When Al2AgPS6 in Fdd2 is calculated with DFT-HSE06, the theoretical band gap is 3.5 eV.

When Hf2N2Te in Immm is calculated with DFT-HSE06, the theoretical band gap is 1.1 eV.

When intermetallic LiCu3 in P63/mmc is calculated with DFT-r2SCAN, the theoretical band gap is 0.0 eV.

We ran DFT-HSE06 on In2Si2O5 in Fm-3m and found that its theoretical band gap is 2.5 eV.